Simulation summary

At the r2SCAN level, HfNi<sub>4</sub>Si (Cmmm) shows a volume of 12 Å³/atom.

According to r2SCAN, KCo2O4 (P21/m) has a volume of 12 Å³/atom.